Relaxed structures from a DFT study of NiCp(NO) adsorbed on Al/Ni-terminated NiAl(110) precovered with 2.1 CH3CH(CH2)CH3 per nm²

They can include metastable forms and reference structures, such as a clean host or a free molecule. Learned potentials proposed many of the starting structures, and made any amorphous part.

A slab (Al32C13H23NNi33O), relaxed in rev-vdW-DF2 with the first 32 atoms held:
103
Lattice="9.9787 0 0 -3.3262 9.408 0 0 0 25" pbc="T T F"
Ni 0 0 6
Al 2.495 0 6
Ni 4.989 0 6
Al 7.484 0 6
Al -0.832 2.352 6
Ni 1.663 2.352 6
Al 4.158 2.352 6
Ni 6.652 2.352 6
Ni -1.663 4.704 6
Al 0.832 4.704 6
Ni 3.326 4.704 6
Al 5.821 4.704 6
Al -2.495 7.056 6
Ni 0 7.056 6
Al 2.495 7.056 6
Ni 4.989 7.056 6
Al 0.832 1.176 8.037
Ni 3.326 1.176 8.037
Al 5.821 1.176 8.037
Ni 8.316 1.176 8.037
Ni 0 3.528 8.037
Al 2.495 3.528 8.037
Ni 4.989 3.528 8.037
Al 7.484 3.528 8.037
Al -0.832 5.88 8.037
Ni 1.663 5.88 8.037
Al 4.158 5.88 8.037
Ni 6.653 5.88 8.037
Ni -1.663 8.232 8.037
Al 0.832 8.232 8.037
Ni 3.326 8.232 8.037
Al 5.821 8.232 8.037
Al 4.173 2.36 10.041
Al -2.474 7.069 9.996
Al 2.513 7.058 10.043
Ni 4.98 7.06 10.038
Al -0.841 9.393 10.026
Ni 1.636 9.37 10.008
Al 4.149 9.399 10.015
Ni 0.008 0.017 10.063
Al -0.813 2.348 10.053
Ni 1.663 2.347 10.114
Ni 6.693 2.377 10.063
Al 0.833 4.676 10.097
Ni 3.328 4.698 10.123
Al 5.832 4.699 10.055
Ni 8.309 4.678 10.087
Ni 0.034 7.042 10.058
Ni 3.316 1.121 11.916
Ni 8.26 1.131 11.913
Ni 6.72 6.009 11.908
Al 5.8 1.118 12.019
Ni -0.056 3.461 12.04
Ni 5.058 3.462 11.965
Ni 1.607 5.984 11.981
Ni -1.673 8.229 11.954
Ni 3.349 8.277 11.987
Al -0.836 5.886 12.12
Al 4.29 5.898 12.124
Al 5.814 8.247 12.146
Al 0.846 1.129 12.247
Al 2.567 3.458 12.232
Al 0.797 8.265 12.232
Al 7.467 3.564 12.258
N 2.858 5.585 13.322
H 5.212 3.346 13.845
O 2.601 4.298 13.882
C 0.142 2.079 13.983
H 0.018 3.202 13.973
C 6.328 3.514 14.008
Ni 2.194 7.145 14.057
H 9.126 1.699 14.284
H 6.626 2.568 14.503
H 6.198 5.618 14.478
H 2.189 1.907 14.723
H -2.069 8.999 14.718
H 3.961 0.053 14.864
H -1.398 4.974 14.852
H 6.667 0.183 15.004
C 6.417 4.674 15.021
C 1.162 1.749 15.111
C 1.292 8.668 15.217
C 2.725 8.751 15.316
C 1.032 0.287 15.545
C 7.814 4.793 15.625
H 4.352 4.451 15.702
H -0.146 7.052 15.832
C 0.878 7.412 15.766
H 0.004 0.078 15.888
C 3.191 7.532 15.873
H 1.045 3.733 15.992
H 4.23 7.263 16.049
C 5.368 4.494 16.125
C 2.046 6.702 16.139
H 8.087 3.866 16.154
C 0.971 2.684 16.309
H 1.718 0.064 16.377
H 7.858 5.621 16.351
H 2.082 5.688 16.528
H 5.55 3.551 16.67
H -0.016 2.524 16.773
H 5.413 5.314 16.86
H 1.74 2.497 17.077

A slab (Al32C13H23NNi33O), relaxed in rev-vdW-DF2 with the first 32 atoms held:
103
Lattice="9.9787 0 0 -3.3262 9.408 0 0 0 25" pbc="T T F"
Ni 0 0 6
Al 2.495 0 6
Ni 4.989 0 6
Al 7.484 0 6
Al -0.832 2.352 6
Ni 1.663 2.352 6
Al 4.158 2.352 6
Ni 6.652 2.352 6
Ni -1.663 4.704 6
Al 0.832 4.704 6
Ni 3.326 4.704 6
Al 5.821 4.704 6
Al -2.495 7.056 6
Ni 0 7.056 6
Al 2.495 7.056 6
Ni 4.989 7.056 6
Al 0.832 1.176 8.037
Ni 3.326 1.176 8.037
Al 5.821 1.176 8.037
Ni 8.316 1.176 8.037
Ni 0 3.528 8.037
Al 2.495 3.528 8.037
Ni 4.989 3.528 8.037
Al 7.484 3.528 8.037
Al -0.832 5.88 8.037
Ni 1.663 5.88 8.037
Al 4.158 5.88 8.037
Ni 6.653 5.88 8.037
Ni -1.663 8.232 8.037
Al 0.832 8.232 8.037
Ni 3.326 8.232 8.037
Al 5.821 8.232 8.037
Al 4.173 2.36 10.041
Al -2.473 7.069 9.996
Al 2.514 7.057 10.044
Ni 4.981 7.06 10.038
Al -0.841 9.392 10.026
Ni 1.636 9.369 10.008
Al 4.149 9.399 10.015
Ni 0.009 0.017 10.063
Al -0.813 2.348 10.053
Ni 1.663 2.346 10.115
Ni 6.693 2.377 10.062
Al 0.833 4.676 10.097
Ni 3.329 4.697 10.123
Al 5.833 4.699 10.055
Ni 8.309 4.678 10.087
Ni 0.035 7.042 10.058
Ni 3.316 1.119 11.916
Ni 8.259 1.13 11.912
Ni 6.721 6.008 11.908
Al 5.799 1.117 12.018
Ni -0.055 3.462 12.04
Ni 5.06 3.461 11.965
Ni 1.607 5.984 11.981
Ni -1.673 8.229 11.955
Ni 3.349 8.276 11.987
Al -0.836 5.886 12.12
Al 4.29 5.898 12.123
Al 5.815 8.247 12.146
Al 0.846 1.128 12.25
Al 2.568 3.457 12.23
Al 0.798 8.264 12.235
Al 7.468 3.563 12.257
N 2.859 5.582 13.32
H 5.212 3.342 13.845
O 2.602 4.296 13.881
C 0.144 2.081 13.985
H 0.021 3.204 13.974
C 6.327 3.514 14.006
Ni 2.199 7.143 14.058
H 9.128 1.702 14.285
H 6.629 2.568 14.503
H 6.199 5.618 14.473
H 2.191 1.9 14.725
H -2.086 8.998 14.73
H -1.401 4.969 14.86
H 0.562 9.396 14.892
H 6.589 0.23 14.975
C 6.414 4.675 15.018
C 1.163 1.751 15.114
C 1.258 8.632 15.234
C 2.689 8.774 15.3
C 1.023 0.292 15.555
C 7.807 4.792 15.629
H 4.346 4.449 15.688
C 0.909 7.361 15.793
H -0.007 0.093 15.901
H -0.096 6.958 15.882
C 3.219 7.578 15.851
H 1.062 3.741 15.987
H 4.271 7.354 16.006
C 5.359 4.498 16.117
C 2.115 6.702 16.141
H 8.076 3.865 16.162
C 0.979 2.693 16.308
H 1.708 0.066 16.387
H 7.85 5.621 16.354
H 2.202 5.69 16.53
H 5.539 3.56 16.67
H -0.009 2.543 16.772
H 5.396 5.324 16.847
H 1.746 2.503 17.077

A slab (Al32C13H23NNi33O), relaxed in rev-vdW-DF2 with the first 32 atoms held:
103
Lattice="9.9787 0 0 -3.3262 9.408 0 0 0 25" pbc="T T F"
Ni 0 0 6
Al 2.495 0 6
Ni 4.989 0 6
Al 7.484 0 6
Al -0.832 2.352 6
Ni 1.663 2.352 6
Al 4.158 2.352 6
Ni 6.652 2.352 6
Ni -1.663 4.704 6
Al 0.832 4.704 6
Ni 3.326 4.704 6
Al 5.821 4.704 6
Al -2.495 7.056 6
Ni 0 7.056 6
Al 2.495 7.056 6
Ni 4.989 7.056 6
Al 0.832 1.176 8.037
Ni 3.326 1.176 8.037
Al 5.821 1.176 8.037
Ni 8.316 1.176 8.037
Ni 0 3.528 8.037
Al 2.495 3.528 8.037
Ni 4.989 3.528 8.037
Al 7.484 3.528 8.037
Al -0.832 5.88 8.037
Ni 1.663 5.88 8.037
Al 4.158 5.88 8.037
Ni 6.653 5.88 8.037
Ni -1.663 8.232 8.037
Al 0.832 8.232 8.037
Ni 3.326 8.232 8.037
Al 5.821 8.232 8.037
Al 0.816 4.696 10.041
Al -2.486 7.065 10.015
Ni 0.027 7.095 10.008
Al 2.504 7.072 10.026
Ni -3.318 9.404 10.038
Al -0.85 9.407 10.044
Al 4.137 9.395 9.996
Ni 4.955 0.014 10.058
Ni 1.661 2.359 10.123
Al 4.157 2.38 10.097
Ni 6.659 2.378 10.087
Al 9.136 2.357 10.055
Ni 3.326 4.71 10.115
Al 5.803 4.708 10.053
Ni 8.275 4.679 10.062
Ni 4.981 7.039 10.063
Ni 8.248 1.047 11.908
Ni 1.674 5.937 11.916
Ni 6.709 5.925 11.913
Ni 3.382 1.071 11.981
Ni -0.069 3.595 11.965
Ni 5.045 3.594 12.04
Al -0.81 5.939 12.018
Ni -1.686 8.188 11.987
Ni 3.336 8.235 11.955
Al 0.7 1.158 12.123
Al 5.825 1.169 12.12
Al 5.828 8.216 12.146
Al 2.422 3.599 12.231
Al 4.144 5.927 12.249
Al 0.866 8.2 12.235
Al 7.501 3.492 12.257
N 2.131 1.473 13.32
H -0.222 3.713 13.845
O 2.388 2.76 13.881
C 8.641 3.54 14.007
H 4.972 3.851 13.973
C 4.848 4.974 13.984
Ni -0.537 9.32 14.058
H 5.845 5.353 14.283
H 8.772 1.435 14.473
H 8.339 4.485 14.504
H 2.803 5.155 14.726
H 3.752 7.466 14.73
H 6.391 2.081 14.857
H 1.096 7.063 14.891
C 8.555 2.378 15.018
H -1.605 6.826 14.974
C 3.832 5.304 15.114
C 0.402 7.828 15.233
C -1.03 7.689 15.299
C 7.161 2.26 15.627
C 3.971 6.764 15.554
H 0.643 2.605 15.691
C 0.753 9.098 15.792
H 5.086 0.091 15.881
H 5.001 6.963 15.899
C -1.557 8.885 15.851
H 3.935 3.315 15.987
H -2.609 9.111 16.007
C 2.875 0.351 16.141
C -0.37 2.555 16.119
H 6.89 3.186 16.16
C 4.017 4.363 16.308
H 7.118 1.43 16.351
H 3.287 6.989 16.387
H 2.791 1.363 16.53
H -0.553 3.493 16.671
H -0.408 1.729 16.848
H 5.007 4.513 16.77
H 3.252 4.552 17.078

A slab (Al32C13H23NNi33O), relaxed in rev-vdW-DF2 with the first 32 atoms held:
103
Lattice="9.9787 0 0 -3.3262 9.408 0 0 0 25" pbc="T T F"
Ni 0 0 6
Al 2.495 0 6
Ni 4.989 0 6
Al 7.484 0 6
Al -0.832 2.352 6
Ni 1.663 2.352 6
Al 4.158 2.352 6
Ni 6.652 2.352 6
Ni -1.663 4.704 6
Al 0.832 4.704 6
Ni 3.326 4.704 6
Al 5.821 4.704 6
Al -2.495 7.056 6
Ni 0 7.056 6
Al 2.495 7.056 6
Ni 4.989 7.056 6
Al 0.832 1.176 8.037
Ni 3.326 1.176 8.037
Al 5.821 1.176 8.037
Ni 8.316 1.176 8.037
Ni 0 3.528 8.037
Al 2.495 3.528 8.037
Ni 4.989 3.528 8.037
Al 7.484 3.528 8.037
Al -0.832 5.88 8.037
Ni 1.663 5.88 8.037
Al 4.158 5.88 8.037
Ni 6.653 5.88 8.037
Ni -1.663 8.232 8.037
Al 0.832 8.232 8.037
Ni 3.326 8.232 8.037
Al 5.821 8.232 8.037
Al 2.539 7.127 9.936
Al 4.125 2.346 10.041
Al 9.113 2.3 10.016
Ni 5.027 7.042 10.011
Ni -3.304 9.361 10.042
Al 4.152 9.402 10.023
Al 2.489 0.005 10.058
Ni 4.961 0.02 10.053
Ni 1.654 2.346 10.12
Ni 6.62 2.365 10.065
Al 0.827 4.69 10.089
Ni 3.315 4.729 10.054
Al 5.853 4.698 10.093
Al -2.473 7.016 10.087
Ni 0.021 7.084 10.09
Ni -1.635 4.659 10.162
Ni 1.933 6.063 11.85
Ni 8.269 1.078 11.979
Ni -0.14 3.24 11.973
Ni 4.884 3.475 11.952
Ni -1.611 8.191 12.02
Ni 3.378 8.243 11.964
Ni 3.3 1.22 12.056
Al 5.81 1.168 12.132
Al -0.78 5.873 12.138
Al 4.252 5.882 12.12
Ni 6.715 5.866 12.11
Al 5.833 8.185 12.118
Al 0.783 1.066 12.162
Al 2.448 3.594 12.202
Al 0.903 8.272 12.161
Al 7.452 3.443 12.304
N 0.77 5.495 13.202
O 1.063 4.056 13.435
C 1.965 0.412 13.821
H 3.017 0.796 13.934
H 6.647 5.497 14.008
H -1.244 8.729 14.03
C 6.879 4.389 14.072
Ni 1.747 6.823 14.072
H 5.911 3.953 14.388
H 0.369 1.759 14.574
H -1.039 4.367 14.781
H 8.041 2.034 14.938
H 3.941 8.572 14.854
C 1.109 1.04 14.977
H 6.375 8.761 15.006
C 7.926 4.203 15.193
C 3.148 7.94 15.246
H 1.414 9.37 15.341
H 2.557 2.618 15.399
C 1.799 8.364 15.493
H 4.171 5.964 15.573
C 3.269 6.57 15.634
C 7.864 2.774 15.736
C -2.984 9.348 15.706
C 2.008 1.826 15.934
H 7.758 6.25 15.929
C 1.076 7.244 15.995
C 1.99 6.132 16.065
H 6.869 2.57 16.171
H -2.284 8.651 16.197
C 7.704 5.221 16.317
H 0.028 7.225 16.282
H 2.741 1.159 16.419
H 1.729 5.121 16.369
H 9.656 0.357 16.478
H 8.615 2.617 16.526
H 1.409 2.305 16.726
H 6.709 5.086 16.774
H -1.52 5.112 17.115

A slab (Al32C13H23NNi33O), relaxed in rev-vdW-DF2 with the first 32 atoms held:
103
Lattice="9.9787 0 0 -3.3262 9.408 0 0 0 25" pbc="T T F"
Ni 0 0 6
Al 2.495 0 6
Ni 4.989 0 6
Al 7.484 0 6
Al -0.832 2.352 6
Ni 1.663 2.352 6
Al 4.158 2.352 6
Ni 6.652 2.352 6
Ni -1.663 4.704 6
Al 0.832 4.704 6
Ni 3.326 4.704 6
Al 5.821 4.704 6
Al -2.495 7.056 6
Ni 0 7.056 6
Al 2.495 7.056 6
Ni 4.989 7.056 6
Al 0.832 1.176 8.037
Ni 3.326 1.176 8.037
Al 5.821 1.176 8.037
Ni 8.316 1.176 8.037
Ni 0 3.528 8.037
Al 2.495 3.528 8.037
Ni 4.989 3.528 8.037
Al 7.484 3.528 8.037
Al -0.832 5.88 8.037
Ni 1.663 5.88 8.037
Al 4.158 5.88 8.037
Ni 6.653 5.88 8.037
Ni -1.663 8.232 8.037
Al 0.832 8.232 8.037
Ni 3.326 8.232 8.037
Al 5.821 8.232 8.037
Al 7.482 0.006 10.036
Al 9.143 2.338 10.028
Al 4.157 2.369 10.05
Ni 6.665 2.375 10.032
Al 5.817 4.712 10.038
Ni 8.275 4.694 10.025
Al 7.476 7.048 10.042
Ni 0.024 7.053 10.037
Al 2.503 7.079 10.041
Ni 1.659 9.399 10.012
Ni 0.012 0.017 10.079
Ni 1.64 2.329 10.141
Al 0.826 4.69 10.051
Ni 3.32 4.7 10.109
Ni 4.988 7.072 10.058
Al -0.845 9.403 10.063
Ni 3.349 1.173 11.932
Ni -0.072 3.481 11.925
Ni -1.695 8.188 11.947
Ni 8.3 1.194 11.959
Ni 5.053 3.513 11.962
Ni 6.656 5.912 12.023
Ni 1.577 5.958 11.951
Ni 3.332 8.313 11.997
Al 5.815 1.172 12.083
Al -0.846 5.874 12.087
Al 4.194 5.954 12.075
Al 2.478 3.485 12.227
Al 7.505 3.521 12.192
Al 0.802 8.27 12.182
Al 5.802 8.264 12.156
Al 0.791 1.162 12.445
N 2.823 5.572 13.316
H 5.138 3.974 13.804
C 6.224 4.284 13.758
O 2.621 4.282 13.886
H 6.172 5.38 13.983
Ni 2.08 7.093 14.049
C 1.438 1.122 14.399
H 2.451 1.573 14.406
H 1.579 0.065 14.694
H 7.447 2.691 14.67
H 4.184 0.177 14.878
H 8.741 0.715 14.884
H -1.242 4.824 14.876
H 0.167 2.778 14.954
C 6.92 3.612 14.989
C 1.298 8.655 15.229
C 0.544 1.846 15.419
H -0.501 7.321 15.447
H 3.484 9.165 15.42
C 2.682 8.443 15.542
H 5.129 2.503 15.571
C 7.952 4.555 15.603
C 0.569 7.465 15.573
C 9.327 0.969 15.785
H 7.468 5.487 15.943
C 5.859 3.199 16.014
C 1.5 6.506 16.031
C 2.809 7.108 16.013
H 9.669 0.022 16.239
H 1.284 5.473 16.294
H 3.736 6.614 16.299
H 2.177 2.908 16.394
H 5.301 4.081 16.37
H 8.658 1.466 16.507
H 8.444 4.089 16.471
C 1.346 2.239 16.665
H 6.319 2.706 16.884
H 1.771 1.345 17.152
H 0.712 2.756 17.407

A slab (Al32C13H23NNi33O), relaxed in rev-vdW-DF2 with the first 32 atoms held:
103
Lattice="9.9787 0 0 -3.3262 9.408 0 0 0 25" pbc="T T F"
Ni 0 0 6
Al 2.495 0 6
Ni 4.989 0 6
Al 7.484 0 6
Al -0.832 2.352 6
Ni 1.663 2.352 6
Al 4.158 2.352 6
Ni 6.652 2.352 6
Ni -1.663 4.704 6
Al 0.832 4.704 6
Ni 3.326 4.704 6
Al 5.821 4.704 6
Al -2.495 7.056 6
Ni 0 7.056 6
Al 2.495 7.056 6
Ni 4.989 7.056 6
Al 0.832 1.176 8.037
Ni 3.326 1.176 8.037
Al 5.821 1.176 8.037
Ni 8.316 1.176 8.037
Ni 0 3.528 8.037
Al 2.495 3.528 8.037
Ni 4.989 3.528 8.037
Al 7.484 3.528 8.037
Al -0.832 5.88 8.037
Ni 1.663 5.88 8.037
Al 4.158 5.88 8.037
Ni 6.653 5.88 8.037
Ni -1.663 8.232 8.037
Al 0.832 8.232 8.037
Ni 3.326 8.232 8.037
Al 5.821 8.232 8.037
Al 7.498 -0.001 10.047
Ni -1.647 4.684 10.024
Al 5.847 4.716 10.017
Al -2.483 7.041 10.042
Ni 0 7.029 9.994
Al 2.512 7.061 10.008
Ni 5.009 7.054 10.009
Ni 6.654 9.379 10.004
Ni 5.019 0.014 10.075
Al -0.808 2.344 10.064
Al 4.171 2.337 10.098
Ni 6.652 2.34 10.074
Ni 1.706 2.357 10.137
Al 0.843 4.672 10.085
Ni 3.326 4.688 10.069
Al -0.817 9.4 10.064
Ni 5.065 3.64 11.923
Ni 1.715 5.963 11.917
Ni 3.349 8.215 11.94
Ni 3.33 1.113 12.036
Ni 8.322 1.142 11.975
Ni -0.007 3.46 12.037
Ni 6.682 5.87 11.971
Ni -1.663 8.169 11.975
Al 0.828 1.077 12.095
Al -0.815 5.858 12.112
Al 4.197 5.912 12.124
Al 0.825 8.178 12.079
Al 7.519 3.516 12.162
Al 5.833 8.211 12.176
Al 5.851 1.145 12.282
Al 2.535 3.557 12.271
H 3.538 1.446 13.858
C 4.662 1.328 13.986
H 0.504 3.452 13.998
C 1.618 3.593 14.12
H 4.943 2.324 14.381
H 1.602 5.731 14.399
H 1.917 2.673 14.662
H 3.985 4.927 14.708
H 1.152 8.699 14.701
H 3.599 9.178 14.677
H 6.309 6.221 14.88
C 1.813 4.828 15.015
C 4.836 0.269 15.094
H -1.165 7.183 15.116
C 6.292 0.105 15.515
C 3.245 4.944 15.528
O 9.237 1.774 15.828
H -0.213 4.766 15.845
C 6.762 6.586 15.801
H 6.695 1.065 15.877
C -1.885 7.088 15.928
H 2.899 0.667 16.046
N 9.573 0.68 16.079
H 3.379 5.886 16.082
H 3.488 4.106 16.204
C 0.831 4.817 16.191
C 3.97 0.641 16.302
H 3.063 8.776 16.329
Ni 6.733 8.591 16.428
H 4.259 1.635 16.681
H 1.011 3.938 16.832
H 0.941 5.721 16.812
C 6.134 6.677 17.081
H 0.785 9.329 17.124
H 5.113 6.394 17.315
C -1.689 7.479 17.288
H -0.787 7.915 17.705
C 7.078 7.229 17.999
H 6.899 7.444 19.049

A slab (Al32C13H23NNi33O), relaxed in rev-vdW-DF2 with the first 32 atoms held:
103
Lattice="9.9787 0 0 -3.3262 9.408 0 0 0 30" pbc="T T F"
Ni 0 0 6
Al 2.495 0 6
Ni 4.989 0 6
Al 7.484 0 6
Al -0.832 2.352 6
Ni 1.663 2.352 6
Al 4.158 2.352 6
Ni 6.652 2.352 6
Ni -1.663 4.704 6
Al 0.832 4.704 6
Ni 3.326 4.704 6
Al 5.821 4.704 6
Al -2.495 7.056 6
Ni 0 7.056 6
Al 2.495 7.056 6
Ni 4.989 7.056 6
Al 0.832 1.176 8.037
Ni 3.326 1.176 8.037
Al 5.821 1.176 8.037
Ni 8.316 1.176 8.037
Ni 0 3.528 8.037
Al 2.495 3.528 8.037
Ni 4.989 3.528 8.037
Al 7.484 3.528 8.037
Al -0.832 5.88 8.037
Ni 1.663 5.88 8.037
Al 4.158 5.88 8.037
Ni 6.653 5.88 8.037
Ni -1.663 8.232 8.037
Al 0.832 8.232 8.037
Ni 3.326 8.232 8.037
Al 5.821 8.232 8.037
Ni 0.017 0.003 10.007
Ni 1.668 2.335 10.012
Al -0.817 2.354 10.047
Al 0.844 4.692 10.036
Ni 0.003 7.047 10.011
Al -2.478 7.071 10.021
Al -0.823 9.4 10.043
Ni 1.652 9.386 9.991
Al 4.169 9.404 10.011
Al 4.169 2.352 10.068
Ni 6.681 2.366 10.076
Ni 3.37 4.72 10.145
Al 5.829 4.689 10.103
Ni 8.309 4.693 10.074
Al 2.5 7.034 10.075
Ni 4.98 7.026 10.083
Ni 8.338 1.155 11.927
Ni 6.72 5.986 11.925
Ni 3.366 8.279 11.923
Ni 3.325 1.12 11.975
Ni 0.017 3.516 11.971
Ni 4.998 3.459 12.046
Ni 1.627 5.815 11.962
Ni -1.634 8.233 11.971
Al 5.814 1.107 12.066
Al 2.493 3.46 12.125
Al 0.852 8.203 12.14
Al 5.859 8.265 12.114
Al 0.84 1.165 12.169
Al -0.805 5.882 12.159
Al 7.526 3.506 12.278
Al 4.175 5.902 12.385
H 5.231 3.649 13.875
C 6.362 3.616 13.995
H 6.565 4.61 14.436
H 2.555 5.848 14.354
C 3.653 6.011 14.372
H 3.818 8.17 14.403
H 6.668 1.524 14.513
H 6.122 7.201 14.787
H 8.832 2.689 14.907
H 4.07 5.149 14.925
C 6.654 2.509 15.032
C 3.956 7.323 15.113
H 4.57 2.246 15.639
C 5.401 7.363 15.608
C 8.031 2.704 15.666
H 1.937 7.599 15.902
C 5.553 2.451 16.096
H 5.641 8.33 16.079
H 8.081 3.674 16.19
C 2.976 7.553 16.267
H 8.244 1.912 16.401
H 5.572 6.567 16.353
H 5.483 3.41 16.636
H 5.757 1.661 16.836
H 3.195 8.501 16.789
H 3.036 6.737 17.006
H 0.784 9.16 18.249
O 0.91 4.252 19.154
C 0.96 8.883 19.285
H 3.196 8.686 19.381
N 0.958 5.366 19.512
C 2.233 8.633 19.882
Ni 1.046 6.905 19.977
H -1.114 8.77 20.136
C -0.042 8.675 20.281
C 2.017 8.271 21.247
C 0.611 8.296 21.493
H 2.787 8.004 21.966
H 0.123 8.051 22.432

A slab (Al32C13H23NNi33O), relaxed in rev-vdW-DF2 with the first 32 atoms held:
103
Lattice="9.9787 0 0 -3.3262 9.408 0 0 0 30" pbc="T T F"
Ni 0 0 6
Al 2.495 0 6
Ni 4.989 0 6
Al 7.484 0 6
Al -0.832 2.352 6
Ni 1.663 2.352 6
Al 4.158 2.352 6
Ni 6.652 2.352 6
Ni -1.663 4.704 6
Al 0.832 4.704 6
Ni 3.326 4.704 6
Al 5.821 4.704 6
Al -2.495 7.056 6
Ni 0 7.056 6
Al 2.495 7.056 6
Ni 4.989 7.056 6
Al 0.832 1.176 8.037
Ni 3.326 1.176 8.037
Al 5.821 1.176 8.037
Ni 8.316 1.176 8.037
Ni 0 3.528 8.037
Al 2.495 3.528 8.037
Ni 4.989 3.528 8.037
Al 7.484 3.528 8.037
Al -0.832 5.88 8.037
Ni 1.663 5.88 8.037
Al 4.158 5.88 8.037
Ni 6.653 5.88 8.037
Ni -1.663 8.232 8.037
Al 0.832 8.232 8.037
Ni 3.326 8.232 8.037
Al 5.821 8.232 8.037
Al 7.5 -0.001 10.046
Ni -1.641 4.681 10.034
Al 5.848 4.714 10.021
Al -2.483 7.039 10.042
Ni -0.001 7.026 9.993
Ni 5.009 7.05 10.012
Al 2.513 7.059 10.008
Ni 6.653 9.379 10.004
Ni 5.021 0.015 10.077
Al -0.804 2.345 10.072
Al 4.173 2.336 10.097
Ni 6.653 2.339 10.074
Ni 1.709 2.356 10.135
Al 0.845 4.67 10.085
Ni 3.326 4.686 10.07
Al -0.816 9.4 10.062
Ni 5.059 3.632 11.928
Ni 1.72 5.958 11.917
Ni 3.353 8.214 11.934
Ni 3.335 1.109 12.036
Ni 8.321 1.137 11.98
Ni 6.684 5.868 11.976
Ni -1.663 8.171 11.972
Al 0.827 1.077 12.089
Ni 0.004 3.474 12.055
Al -0.816 5.867 12.12
Al 4.2 5.907 12.136
Al 0.827 8.173 12.069
Al 7.518 3.513 12.16
Al 5.833 8.207 12.174
Al 5.854 1.15 12.293
Al 2.536 3.542 12.27
H 3.529 1.366 13.865
C 4.656 1.272 13.998
H 0.43 3.504 13.966
C 1.554 3.594 14.093
H 1.768 5.731 14.349
H 4.906 2.253 14.445
H 1.466 8.574 14.523
H 1.806 2.661 14.635
H 7.053 0.118 14.874
H 3.988 4.672 14.872
C 4.873 0.151 15.036
C 1.804 4.821 14.99
C 6.273 0.23 15.645
C 3.191 4.76 15.631
H -0.283 5.08 15.588
H 2.785 0.073 15.675
C 3.788 0.192 16.117
H 6.421 1.206 16.138
C 0.711 4.97 16.053
H 3.395 5.661 16.23
H 3.273 3.884 16.297
H 3.096 8.847 16.398
H 3.814 1.155 16.653
H 0.682 4.082 16.706
H 0.889 5.854 16.688
H 0.603 8.794 16.855
H 8.025 2.19 18.207
C 7.264 2.813 18.669
H 5.509 1.421 18.837
C 5.935 2.407 19
H -1.649 4.766 18.974
C 7.424 4.173 19.074
C 5.273 3.518 19.609
C 6.194 4.609 19.655
H 4.256 3.523 19.993
H 6.001 5.59 20.08
Ni 6.959 2.982 20.749
N 7.462 2.492 22.198
O 7.833 2.126 23.245

A slab (Al32C8H18Ni32), relaxed in rev-vdW-DF2 with the first 32 atoms held:
90
Lattice="9.9787 0 0 -3.3262 9.408 0 0 0 25" pbc="T T F"
Ni 0 0 6
Al 2.495 0 6
Ni 4.989 0 6
Al 7.484 0 6
Al -0.832 2.352 6
Ni 1.663 2.352 6
Al 4.158 2.352 6
Ni 6.652 2.352 6
Ni -1.663 4.704 6
Al 0.832 4.704 6
Ni 3.326 4.704 6
Al 5.821 4.704 6
Al -2.495 7.056 6
Ni 0 7.056 6
Al 2.495 7.056 6
Ni 4.989 7.056 6
Al 0.832 1.176 8.037
Ni 3.326 1.176 8.037
Al 5.821 1.176 8.037
Ni 8.316 1.176 8.037
Ni 0 3.528 8.037
Al 2.495 3.528 8.037
Ni 4.989 3.528 8.037
Al 7.484 3.528 8.037
Al -0.832 5.88 8.037
Ni 1.663 5.88 8.037
Al 4.158 5.88 8.037
Ni 6.653 5.88 8.037
Ni -1.663 8.232 8.037
Al 0.832 8.232 8.037
Ni 3.326 8.232 8.037
Al 5.821 8.232 8.037
Ni 3.364 4.709 10.011
Ni 0.02 7.042 10.014
Al 2.507 7.038 10.043
Ni 5.012 7.043 10.011
Al -2.469 7.061 10.022
Al -0.824 9.392 10.045
Ni 1.659 9.372 9.998
Al 4.151 9.376 10.012
Ni 0.012 0.012 10.067
Ni 1.671 2.322 10.079
Al -0.804 2.352 10.095
Al 4.189 2.352 10.055
Ni 6.685 2.362 10.082
Ni -1.648 4.677 10.115
Al 0.847 4.684 10.076
Al 5.848 4.687 10.088
Ni 3.346 1.136 11.935
Ni 8.243 1.074 11.904
Ni 6.713 5.986 11.938
Ni 5.011 3.479 12.048
Ni 1.714 5.885 11.982
Ni -1.642 8.226 11.972
Ni 3.335 8.193 11.971
Al 5.806 1.082 12.075
Ni 0.057 3.538 12.074
Al 2.573 3.543 12.069
Al -0.774 5.898 12.139
Al 4.184 5.885 12.114
Al 5.823 8.223 12.149
Al 7.511 3.517 12.248
Al 0.842 8.21 12.177
Al 0.855 1.142 12.269
H -0.019 3.232 13.938
H 5.366 3.352 13.926
C 0.358 2.165 14.016
C 6.476 3.562 14.045
H 6.519 5.717 14.244
H -0.515 1.641 14.447
H 2.481 2.353 14.454
H 6.808 2.665 14.607
C 6.588 4.829 14.915
H -1.206 4.911 14.912
H -1.503 9.404 14.917
C 1.539 2.163 15.015
H 4.457 4.934 15.388
H 1.343 4.263 15.586
C 7.934 4.907 15.628
C 1.682 0.789 15.67
C 5.428 4.921 15.91
C 1.401 3.271 16.062
H -1.969 5.822 16.235
H 0.777 0.545 16.253
H 8.072 4.04 16.295
H 2.544 0.766 16.354
H 5.495 5.834 16.522
H 5.433 4.052 16.59
H 0.489 3.128 16.663
H 2.264 3.273 16.748
